Calculated properties

According to PBEsol+DMFT, niobium arsenide in P4/nmm has a maximum dynamically screened moment of a d shell in the paramagnetic state of 0.067 Bohr magnetons, a largest instantaneous d-shell magnetic moment of 1.702 Bohr magnetons and a quasiparticle mass enhancement of 1.082.
According to PBEsol+DMFT, RhAsS in Pmn2₁ has a maximum dynamically screened moment of a d shell in the paramagnetic state of 0.000 Bohr magnetons and a largest instantaneous d-shell magnetic moment of 1.178 Bohr magnetons.
At the PBEsol+DMFT level, Ba₂ScFeO₆ in Fm3̄m (remark: not the ground state) shows a maximum dynamically screened moment of a d shell in the paramagnetic state of 2.893 Bohr magnetons and a largest instantaneous d-shell magnetic moment of 3.153 Bohr magnetons.
At the PBEsol+DMFT level, TiMoPt2Al4 in Pmmm shows a maximum dynamically screened moment of a d shell in the paramagnetic state of 0.353 Bohr magnetons, a largest instantaneous d-shell magnetic moment of 1.725 Bohr magnetons and a quasiparticle mass enhancement of 1.205.